Task: estimate the r2SCAN on r2SCAN+rVV10 geometries result for intact adsorbed Ti(NMe2)4 on bare MgO(100) surface (areal coverage of 0.71 per square nanometer).
Answer: ΔE_vac relative to the adsorbate-free surface -0.21 eV

Task: estimate the r2SCAN on r2SCAN+rVV10 geometries result for intact adsorbed AlMe2F on hydroxylated α-Al₂O₃(0001) termination with 15.3 μ-OH/nm² (areal coverage of 0.73 per square nanometer).
Answer: ΔE_vac relative to the adsorbate-free surface 0.78 eV

Q: What does r2SCAN on r2SCAN+rVV10 geometries give for reacted SiH4 (split into SiH3 (on O) and H (on Si)) on dried amorphous SiO2, with strained, exposed Si and 1.4 free OH per nm² (coverage 0.69 per nm²) (remark: one small patch, and a learned potential made the glass; the surface is metastable, as it has a lower form; other products may be lower)?
A: The ΔE_vac relative to the adsorbate-free surface is -0.30 eV.

Q: What does r2SCAN on r2SCAN+rVV10 geometries give for reacted hexafluorobutadiene (split into C4F5 (on N) and F (on Si)) on a-Si₃N₄ surface at coverages of 4.3 nm⁻² for NH₂ and 4.3 nm⁻² for NH (areal coverage of 0.86 per square nanometer) (remark: one small patch, and a learned potential made the glass; the surface is metastable, as it has a lower form; other products may be lower)?
A: The ΔE_vac relative to the adsorbate-free surface is 1.12 eV.